HgB₄O₇ (Cmcm)
functional: PBEsol
remark: without LO-TO splitting
highest phonon wavenumber at q = 0 (without LO–TO splitting): 1184 cm-1